Within B2GP-PLYP-D3(BJ)//ωB97X-D3(BJ), gaseous Te(NHMe)2 (name: bis(methylamido)tellurium) (remark: not checked against measurements) is found to have a vertical ionization energy of 8.02 eV, an AIE of 7.33 eV, an electron affinity E(optimized neutral) − E(optimized anion) of 0.22 eV and a vertical detachment energy of the anion of 1.39 eV.